According to DD-PBE0 on HSE06 geometries, a La–Li defect pair (La_Hf–Liᵢ) in monoclinic hafnia (space group P2₁/c) (charge +1, spin 1/2, about C1 symmetry, nucleus: Hf with 7 O at 2.03 to 2.73 Å and 1 Li at 2.58 Å, 2.73 Å from the atom with the most spin) (remark: the isotropic part lacks core polarization) has an isotropic hyperfine coupling constant of ¹⁷⁷Hf of -13.1 MHz and a ¹⁷⁷Hf anisotropic hyperfine parameter b (A∥ = a + 2b) of -0.41 MHz.